Simulation summary

HSE06 gives yttrium cobalt silicide (YCoSi₂) in Cmcm (geometry optimized at the r²SCAN level, axis convention c < a < b) a specific Sharvin conductance, (111) plane of 0.680 ×10¹⁵ S/m².
r2SCAN with spin–orbit coupling predicts that intermetallic YAuAl in Pnma (at the r2SCAN equilibrium geometry, lattice constants ordered b < a < c) has a specific Sharvin conductance, (001) plane of 0.277 ×10¹⁵ S/m², a specific Sharvin conductance, (100) plane of 0.269 ×10¹⁵ S/m², a specific Sharvin conductance, (010) plane of 0.541 ×10¹⁵ S/m², a specific Sharvin conductance, (110) plane of 0.475 ×10¹⁵ S/m², a specific Sharvin conductance, (101) plane of 0.278 ×10¹⁵ S/m² and a specific Sharvin conductance, (011) plane of 0.493 ×10¹⁵ S/m².
HSE06 predicts that magnesium metal in I4/mmm (remark: not checked against measurements; the lattice has imaginary phonons at 295 K in one or more functionals) has a specific Sharvin conductance, (001) plane of 0.961 ×10¹⁵ S/m², a specific Sharvin conductance, (100) plane of 0.958 ×10¹⁵ S/m², a specific Sharvin conductance, (110) plane of 0.962 ×10¹⁵ S/m², a specific Sharvin conductance, (101) plane of 0.955 ×10¹⁵ S/m², a specific Sharvin conductance, (111) plane of 0.960 ×10¹⁵ S/m² and an orientation-averaged ballistic conductance per unit area of 0.956 ×10¹⁵ S/m².
r²SCAN predicts that intermetallic Zr₂Cd in I4/mmm (relaxed using the r2SCAN functional) has a specific Sharvin conductance, (001) plane of 0.440 ×10¹⁵ S/m², a specific Sharvin conductance, (100) plane of 0.602 ×10¹⁵ S/m², a specific Sharvin conductance, (110) plane of 0.627 ×10¹⁵ S/m², a specific Sharvin conductance, (101) plane of 0.601 ×10¹⁵ S/m² and a specific Sharvin conductance, (111) plane of 0.627 ×10¹⁵ S/m².
r2SCAN with spin–orbit coupling predicts that V3B4 in Immm (remark: not checked against measurements) has a specific Sharvin conductance, (001) plane of 0.720 ×10¹⁵ S/m², a specific Sharvin conductance, (100) plane of 0.890 ×10¹⁵ S/m², a specific Sharvin conductance, (010) plane of 0.785 ×10¹⁵ S/m², a specific Sharvin conductance, (110) plane of 0.800 ×10¹⁵ S/m², a specific Sharvin conductance, (101) plane of 0.883 ×10¹⁵ S/m² and a specific Sharvin conductance, (011) plane of 0.781 ×10¹⁵ S/m².
PBEsol gives ThSi2-type yttrium disilicide in I4₁/amd (relaxed using the r2SCAN functional) a specific Sharvin conductance, (001) plane of 0.649 ×10¹⁵ S/m², a specific Sharvin conductance, (100) plane of 0.564 ×10¹⁵ S/m², a specific Sharvin conductance, (110) plane of 0.583 ×10¹⁵ S/m², a specific Sharvin conductance, (101) plane of 0.576 ×10¹⁵ S/m² and a specific Sharvin conductance, (111) plane of 0.591 ×10¹⁵ S/m².
LAK predicts that hcp titanium (relaxed using the r2SCAN functional) (remark: the lattice has imaginary phonons at 295 K in one or more functionals) has a specific Sharvin conductance, (0001) plane of 0.651 ×10¹⁵ S/m², a specific Sharvin conductance, (101̄0) plane of 0.580 ×10¹⁵ S/m², a specific Sharvin conductance, (112̄0) plane of 0.591 ×10¹⁵ S/m² and a specific Sharvin conductance, (101̄1) plane of 0.599 ×10¹⁵ S/m².
HSE06 predicts that platinum antimonide (Pt₃Sb) in I4/mmm (relaxed using the r2SCAN functional) has a specific Sharvin conductance, (001) plane of 0.0603 ×10¹⁵ S/m², a specific Sharvin conductance, (100) plane of 0.166 ×10¹⁵ S/m², a specific Sharvin conductance, (110) plane of 0.170 ×10¹⁵ S/m², a specific Sharvin conductance, (101) plane of 0.163 ×10¹⁵ S/m² and a specific Sharvin conductance, (111) plane of 0.168 ×10¹⁵ S/m².
r2SCAN with spin–orbit coupling gives hexagonal Nb₅Ge₃ (relaxed using the r2SCAN functional) a specific Sharvin conductance, (0001) plane of 0.290 ×10¹⁵ S/m², a specific Sharvin conductance, (101̄0) plane of 0.206 ×10¹⁵ S/m², a specific Sharvin conductance, (112̄0) plane of 0.208 ×10¹⁵ S/m² and a specific Sharvin conductance, (101̄1) plane of 0.268 ×10¹⁵ S/m².
HSE06 gives cubic tantalum monocarbide (remark: not checked against measurements) a specific Sharvin conductance, (001) plane of 0.941 ×10¹⁵ S/m², a specific Sharvin conductance, (110) plane of 1.07 ×10¹⁵ S/m², a specific Sharvin conductance, (111) plane of 1.14 ×10¹⁵ S/m² and an orientation-averaged ballistic conductance per unit area of 1.07 ×10¹⁵ S/m².
HSE06 gives intermetallic Cu₂HfIn in Fm3̄m (remark: not checked against measurements) a specific Sharvin conductance, (001) plane of 0.552 ×10¹⁵ S/m², a specific Sharvin conductance, (110) plane of 0.587 ×10¹⁵ S/m², a specific Sharvin conductance, (111) plane of 0.626 ×10¹⁵ S/m² and an orientation-averaged ballistic conductance per unit area of 0.592 ×10¹⁵ S/m².
HSE06 gives yttrium nickel phosphide (YNiP) in P6₃/mmc (relaxed using the r2SCAN functional) a specific Sharvin conductance, (0001) plane of 0.367 ×10¹⁵ S/m², a specific Sharvin conductance, (101̄0) plane of 0.412 ×10¹⁵ S/m², a specific Sharvin conductance, (112̄0) plane of 0.407 ×10¹⁵ S/m² and a specific Sharvin conductance, (101̄1) plane of 0.411 ×10¹⁵ S/m².
HSE06 predicts that intermetallic SrPd₂Bi₂ in P4/nmm (relaxed using the r2SCAN functional) (remark: without dispersion, so weakly bound layers or chains may lie too far apart) has a specific Sharvin conductance, (001) plane of 0.189 ×10¹⁵ S/m², a specific Sharvin conductance, (100) plane of 0.451 ×10¹⁵ S/m², a specific Sharvin conductance, (110) plane of 0.440 ×10¹⁵ S/m², a specific Sharvin conductance, (101) plane of 0.427 ×10¹⁵ S/m² and a specific Sharvin conductance, (111) plane of 0.425 ×10¹⁵ S/m².
HSE06 predicts that intermetallic CsK₂ in P6₃/mmc (relaxed using the r2SCAN functional) has a specific Sharvin conductance, (0001) plane of 0.202 ×10¹⁵ S/m², a specific Sharvin conductance, (101̄0) plane of 0.191 ×10¹⁵ S/m², a specific Sharvin conductance, (112̄0) plane of 0.191 ×10¹⁵ S/m² and a specific Sharvin conductance, (101̄1) plane of 0.202 ×10¹⁵ S/m².
HSE06 predicts that alpha-BaAl₂Ge₂ (at the r2SCAN equilibrium geometry, lattice constants ordered b < a < c) (remark: its Fermi surface is small, so slight doping could change this greatly) has a specific Sharvin conductance, (111) plane of 0.0242 ×10¹⁵ S/m².
r²SCAN gives palladium telluride (Pd₃Te₂) in Cmcm (crystal structure from r2SCAN, cell edges a, c, b in order of increasing length) a specific Sharvin conductance, (111) plane of 0.620 ×10¹⁵ S/m².
HSE06 gives Al in Fm-3m (r2SCAN structure) a specific Sharvin conductance, (001) plane of 1.49 ×10¹⁵ S/m², a specific Sharvin conductance, (110) plane of 1.40 ×10¹⁵ S/m² and a specific Sharvin conductance, (111) plane of 1.43 ×10¹⁵ S/m².
r²SCAN predicts that ZrGa2 in Cmmm (r2SCAN structure, axes a < c < b) has a specific Sharvin conductance, (001) plane of 0.312 ×10¹⁵ S/m², a specific Sharvin conductance, (100) plane of 0.468 ×10¹⁵ S/m², a specific Sharvin conductance, (010) plane of 0.419 ×10¹⁵ S/m², a specific Sharvin conductance, (110) plane of 0.468 ×10¹⁵ S/m², a specific Sharvin conductance, (101) plane of 0.422 ×10¹⁵ S/m² and a specific Sharvin conductance, (011) plane of 0.327 ×10¹⁵ S/m².
LAK gives L12 Pt₃Ga in Pm3̄m (relaxed using the r2SCAN functional) (remark: the lattice has imaginary phonons at 295 K in one or more functionals) a specific Sharvin conductance, (001) plane of 0.691 ×10¹⁵ S/m², a specific Sharvin conductance, (110) plane of 0.667 ×10¹⁵ S/m² and a specific Sharvin conductance, (111) plane of 0.685 ×10¹⁵ S/m².
LAK predicts that α-divanadium carbide (crystal structure from r2SCAN, cell edges a, c, b in order of increasing length) has a specific Sharvin conductance, (001) plane of 0.405 ×10¹⁵ S/m², a specific Sharvin conductance, (100) plane of 0.393 ×10¹⁵ S/m², a specific Sharvin conductance, (010) plane of 0.298 ×10¹⁵ S/m², a specific Sharvin conductance, (110) plane of 0.364 ×10¹⁵ S/m², a specific Sharvin conductance, (101) plane of 0.403 ×10¹⁵ S/m² and a specific Sharvin conductance, (011) plane of 0.358 ×10¹⁵ S/m².
r2SCAN with spin–orbit coupling predicts that hafnium silicide (Hf₅Si₃) in P6₃/mcm (relaxed using the r2SCAN functional) has a specific Sharvin conductance, (0001) plane of 0.370 ×10¹⁵ S/m², a specific Sharvin conductance, (101̄0) plane of 0.250 ×10¹⁵ S/m², a specific Sharvin conductance, (112̄0) plane of 0.247 ×10¹⁵ S/m² and a specific Sharvin conductance, (101̄1) plane of 0.350 ×10¹⁵ S/m².
LAK gives intermetallic Y₂Ni₂In in P4/mbm (relaxed using the r2SCAN functional) a specific Sharvin conductance, (001) plane of 0.508 ×10¹⁵ S/m², a specific Sharvin conductance, (100) plane of 0.396 ×10¹⁵ S/m², a specific Sharvin conductance, (110) plane of 0.439 ×10¹⁵ S/m², a specific Sharvin conductance, (101) plane of 0.519 ×10¹⁵ S/m² and a specific Sharvin conductance, (111) plane of 0.530 ×10¹⁵ S/m².
r²SCAN predicts that Zr4Al3 in P6/mmm (r2SCAN structure) has a specific Sharvin conductance, (0001) plane of 0.493 ×10¹⁵ S/m², a specific Sharvin conductance, (101̄0) plane of 0.339 ×10¹⁵ S/m², a specific Sharvin conductance, (112̄0) plane of 0.336 ×10¹⁵ S/m² and a specific Sharvin conductance, (101̄1) plane of 0.477 ×10¹⁵ S/m².
r2SCAN with spin–orbit coupling gives bismuth selenide (Bi₃Se₄) in R3̄m (relaxed using the r2SCAN functional) (remark: without dispersion, so weakly bound layers or chains may lie too far apart) a specific Sharvin conductance, (0001) plane of 0.115 ×10¹⁵ S/m², a specific Sharvin conductance, (101̄0) plane of 0.221 ×10¹⁵ S/m², a specific Sharvin conductance, (112̄0) plane of 0.225 ×10¹⁵ S/m² and a specific Sharvin conductance, (101̄1) plane of 0.220 ×10¹⁵ S/m².